DFT results

Crystal  Symmetry  Case  Functional  Remark  Result
Ge₂Si₃  I4₁, tetragonal  neutral Si vacancy (next to 2 Ge and 2 Si), simulation box of 40 atoms  PBEsol  -  calculated HOMO-LUMO energy gap ΔEHL 0.000 eV
Na₂TeO₃  P2₁/c, monoclinic  N on the O site (site 3 of 3), 1/24 substitution  r2SCAN0  -  calculated HOMO-LUMO energy gap ΔEHL 3.312 eV; net spin magnetization integrated over the cell 1 μ_B; largest local magnetic moment (spin contribution) 0.698 μ_B
Mg₃Zn₅O₈  Fmm2, orthorhombic  Au on the Mg site (site 2 of 2), 1/6 substitution  TASK  -  calculated HOMO-LUMO energy gap ΔEHL 0.453 eV
CuC₄N₂H₄Cl₂  -  neutral antisite C on the N sublattice in a sheet, simulation box of 26 atoms  HSE12  -  calculated HOMO-LUMO energy gap ΔEHL 2.912 eV; net spin magnetization integrated over the cell 1 μ_B; largest local magnetic moment (spin contribution) 0.716 μ_B
Li₂CdGeS₄  Pmn2₁, orthorhombic  neutral antisite Li on the Ge sublattice, simulation box of 32 atoms  LDA  -  calculated HOMO-LUMO energy gap ΔEHL 0.019 eV
AgNCO  P2₁/m, monoclinic  As on the O site, 1/8 substitution  LDA  -  calculated HOMO-LUMO energy gap ΔEHL 0.000 eV
In₇AlP₂Sb₆  Pm, monoclinic  Mg on the In site (site 3 of 7), 1/14 substitution  PBEsol  -  calculated HOMO-LUMO energy gap ΔEHL 0.000 eV
SnSi₄  I-4m2, tetragonal  neutral Sn vacancy, simulation box of 30 atoms  PBEsol  -  calculated HOMO-LUMO energy gap ΔEHL 0.000 eV
SnSi7  I-42m  Ga substituting for Sn, 1 in 4  GFN1-xTB (tight binding)  -  calculated HOMO-LUMO energy gap ΔEHL 0.000 eV
InCu₇O₄  C2/m, monoclinic  N on the O site (3-fold site), doped with 25% nitrogen  PBEsol  -  calculated HOMO-LUMO energy gap ΔEHL 0.000 eV
CaAuP  P6₃/mmc, hexagonal  -  WC  -  calculated HOMO-LUMO energy gap ΔEHL 0.000 eV
Na₄H₁₂N₈C₈O₁₁F  Cm, monoclinic  -  HISS  -  calculated HOMO-LUMO energy gap ΔEHL 2.924 eV; largest local magnetic moment (spin contribution) 0.422 μ_B
CuSiO3  Pmma  -  M05  not the ground state  calculated HOMO-LUMO energy gap ΔEHL 4.191 eV; largest local magnetic moment (spin contribution) 0.719 μ_B
hexagonal WSi₂  P6₂22, hexagonal  Fe on the W site, 1/9 substitution  PBEsol  -  calculated HOMO-LUMO energy gap ΔEHL 0.000 eV
CuPbAsO4  P-1  neutral O interstitial, 28-atom cell  GW (G0W0@r2SCAN)  -  calculated HOMO-LUMO energy gap ΔEHL 2.243 eV
Hg5BiTe6  P1  close pair  HSE06  -  calculated HOMO-LUMO energy gap ΔEHL 0.000 eV